Calculated properties

ordered PbS0.5Se0.5 (space group P-4m2, no. 115)
functional: PBEsol
enthalpy of formation: -0.28 eV atom⁻¹

AsPO5 (space group Cc, no. 9)
functional: MACE-MPA-0 (machine-learned potential)
enthalpy of formation: -1.64 eV atom⁻¹

SbB5P6 (space group Amm2, no. 38)
functional: LDA
remark: doubtful: it includes the strain energy of another functional's geometry
enthalpy of formation: 0.50 eV atom⁻¹

BiScO3 (space group I4/mcm, no. 140)
functional: PBEsol
remark: doubtful: it includes the strain energy of another functional's geometry
enthalpy of formation: -2.41 eV atom⁻¹